Formula & Case & Theory & Remark & Cu 2p3/2 XPS peak position on a Fermi-referenced binding-energy scale calibrated with one measured line [eV] & ΔEB(Cu 2p3/2) relative to the substrate line [eV] \\
\hline
pristine Cu(111) & surface Cu atom (bonded to 9 Cu, and to Cl of the adsorbate; level with the adsorbate-free surface's top heavy atom; one of 8 alike) beside reacted PCl3 (split into P (on Cu) and 3 × Cl (on Cu)), coverage = 1.14/nm2 & RPBE ΔSCF on r2SCAN+rVV10 geometries & its lab check passed, but had no case like this; other products may be lower & 932.59 & -0.22 \\